We ran HISS on monoclinic Nb₂Ta₄Si₂C₇P in Cm (middle pair) and found that its near-Fermi-level density of states (DOS, window half-width ≈ 0.4 eV) is 0.233 states/eV per atom.